Calculations on thermal ALD of TiSi₂ from TiBr₄ with successive SiHCl₃ and H₂ doses, on the (021) face (a < c < b) of C49-TiSi₂ terminated by Si (doses: 10 Pa for 2 s then 100 Pa for 10 s then 100 Pa for 10 s, with 5 s purges) with a mean-field microkinetic model on optB88-vdW//rev-vdW-DF2 (worse than guessing on published processes) (remark: this model missed its lab check; some by-products' volatility is assumed; saturation is unsure, as dense layers rebuild the surface; no growth of TiSi2, with solid TiCl3 favoured; that may be false, as this functional puts deposition too far uphill) yield a net Si growth per cycle (100 °C) of 0.00 atoms/nm² and a net Ti growth per cycle (100 °C) of 0.00 atoms/nm².